Within DFT-HSE06, KMgCuSe2 (P2/c) (at 2 gigapascals) is found to have a calculated smallest direct gap of 3.162 eV.

BeZnTe2 (Pmc21) was studied in optB88-vdW, where its calculated smallest direct gap equals 1.839 eV.

Within WC, Al3P2Sb (I-4m2) is found to have a calculated smallest direct gap of 1.156 eV.

Within DFT-HSE06, CaWO4 (I4_1/amd) is found to have a calculated smallest direct gap of 5.928 eV.

ZnCd2Al3Bi3Se3 (Cm) was studied in HSE12, where its calculated smallest direct gap equals 0.555 eV.

Ga3Al2P4Sb (R3m) was studied in r²SCANh, where its calculated smallest direct gap equals 0.898 eV.

CdSnGeZnSe4 (Pm) was studied in GW (G₀W₀@r²SCAN) (remark: doubtful: differences from other cells or methods may come from unequal k-meshes, smearings or other settings), where its calculated smallest direct gap equals 1.589 eV.

In3AlAs2Sb2 (Cmm2) was studied in mBJ, where its calculated smallest direct gap equals 0.570 eV.